Calculated properties

At the GGA-PBE level, F₆Hg₂Sn (P3̄1m, trigonal) (remark: doubtful) shows a softest optical mode frequency at q = 0 (negative if unstable) of -82.25 cm^-1.

At the GGA-PBE level, O₆SnSrTi₂ (P4mm, tetragonal) shows a softest optical mode frequency at q = 0 (negative if unstable) of -55.33 cm^-1, a mean electronic dielectric constant ε∞ of 5.840, a static refractive index n(0) averaged over directions of 2.417 and a double refraction (ne − no) of -0.212.

At the PET-OMat-S (machine-learned potential) level, AlAs₃Ga₂ (Imm2, orthorhombic) (-0.8% (001) biaxial strain) shows a softest optical mode frequency at q = 0 (negative if unstable) of 73.91 cm^-1.

At the Stillinger-Weber (force field) level, ordered CdS₀.₅Se₀.₅ (P4̄m2, tetragonal) (+3% (001) biaxial strain, out-of-plane dimension fixed) shows a softest optical mode frequency at q = 0 (negative if unstable) of 114.5 cm^-1.

According to Stillinger-Weber (force field), CdHgZnTe3 (Cm) has a softest optical mode frequency at q = 0 (negative if unstable) of 53.61 cm^-1.

According to SevenNet-l3i5 (machine-learned potential), InTe (I4/mcm, tetragonal) (+3% (001) biaxial strain) has a softest optical mode frequency at q = 0 (negative if unstable) of -28.63 cm^-1.

According to GGA-PBE, LuSi₂ (P6/mmm, hexagonal) (+1.5% (0001) biaxial strain, out-of-plane dimension fixed) has a softest optical mode frequency at q = 0 (negative if unstable) of 142.5 cm^-1.

According to GGA-PBE, CaRh₂ (Fd3̄m, cubic) (external pressure of 10 GPa) has a softest optical mode frequency at q = 0 (negative if unstable) of 89.21 cm^-1.

According to PET-OMAD-S (machine-learned potential), Co4GeSi3 (R3) (at 1.5 GPa) has a softest optical mode frequency at q = 0 (negative if unstable) of 175.4 cm^-1.

According to MACE-MPA-0 (machine-learned potential), AuPdSn₈ (C222, orthorhombic) has a softest optical mode frequency at q = 0 (negative if unstable) of 27.56 cm^-1.

According to MACE-MPA-0 (machine-learned potential), ordered CdSe₀.₂₅Te₀.₇₅ (P3m1, trigonal) (+2% (0001) biaxial strain, out-of-plane dimension fixed) has a softest optical mode frequency at q = 0 (negative if unstable) of 24.96 cm^-1.

At the DFT-LDA level, MoSSe (P63mc) (-0.8% uniaxial strain along [1-100]) shows a softest optical mode frequency at q = 0 (negative if unstable) of 31.83 cm^-1.